[r2SCAN] Zr2Sc [Cmcm], spin-orbit: if heavy: Allen-Dynes logarithmic average frequency ω_ln (r2SCAN, any SOC correction included) = 13.7 meV, intrinsic London penetration depth from r²SCAN, with any correction for spin-orbit coupling = 101 nm, ξ_0 (clean limit, r2SCAN + any SOC correction) = 26 nm, relative width of the superconducting gap distribution on the Fermi surface in r2SCAN, with any spin-orbit coupling correction = 47 %, product λ⟨ω²⟩ of EPC constant and mean square phonon frequency in r2SCAN, with any SOC correction = 197 meV²